[r2SCAN] Ti5Si2C3 MAX phase: K0 = 185 GPa